Calculated properties

polar orthorhombic (Pca21) ZrO2 with Al on 9.38% of the cation sites and V on 9.38% of the cation sites, stress-free, one quasi-random Zr26Al3V3O64 cell | PBEsol (remark: linear only in small fields) | ⟨ε^S⟩, static relative permittivity: 34.2 | ε11^S (static, a = long axis): 32.5 | ε22(0), electronic plus ionic, at fixed strain: 31.9 | polar-axis (c) static dielectric constant, strain-clamped: 38.0
CH3C(C)CCH3(a) → CH3C(C)CCH2(a) + H(a) on the Ru(0001) facet | optB88-vdW//rev-vdW-DF2 (remark: the same calculation in rev-vdW-DF2 missed its lab check) | forward barrier Ea,fwd, referenced to the adsorbed reactant: 0.41 eV
In-Ga-Zn oxide (amorphous, 2:1:1 metal atomic ratio), O atom (bonded to 3 In and 1 Zn; 3.26 Å from the defect) at an O vacancy holding one H (charge +1; as H on metal; the missing O was bonded to 3 In and 1 Zn; nearest metals Zn at 1.9 Å, In at 2.2 Å, In at 2.4 Å, In at 2.6 Å and In at 3.5 Å) | LAK on r²SCAN geometries (remark: such values missed their lab check; a learned potential made the glass) | ¹⁷O quadrupole coupling constant (C_Q): -3.01 MHz
FeBr(CO)4⁺ → CO⁺ + FeBr(CO)3 (gas phase) | ωB97M-V//ωB97X-D3(BJ) (remark: not checked against measurements; a ground state's spin is unsure) | energy of dissociation at 0 K: 7.19 eV
substitutional N on the O site in amorphous Ga-Zn-O (Ga:Zn = 5:1), at an O site originally bonded to Ga at 1.85 Å, Ga at 1.85 Å, Ga at 1.89 Å | DD-PBE0 (remark: a learned potential made the glass; not checked against measurements, and a related check on crystals missed; one site in one model) | charge-state transition level (+/−) under the CBM: 1.75 eV | charge-state transition level (+/−) referenced to the VBM: 3.06 eV
monoclinic hafnium dioxide, native O interstitial (O_{i}), net spin 1 μB at charge +1 and 0 μB at charge 0 | r²SCAN (remark: one vibration describes it poorly; from an extrapolated curve; such barriers missed their lab check, and real ones can be far lower) | Marcus barrier for conduction-band electron capture by the +1 charge state: 1.70 eV
SiH3F* ⟶ SiH2F* + H* at the Ni-terminated (100) facet of δ-phase Ni2Si (lattice constants b < a < c) | RPBE//rev-vdW-DF2 (remark: not checked against measurements) | energy of reaction with all species adsorbed separately: -0.31 eV
free pair of neutral selenium and molybdenum atoms, lowest electronic state found, head-on collision, by centre-of-mass energy | scalar-relativistic MP2 (remark: not checked against measurements) | distance of closest approach at 1 eV: 1.783 Å | distance of closest approach at 3 eV: 1.714 Å | distance of closest approach at 10 eV: 1.573 Å | distance of closest approach at 30 eV: 1.382 Å | distance of closest approach at 300 eV: 0.870 Å | distance of closest approach at 1000 eV: 0.626 Å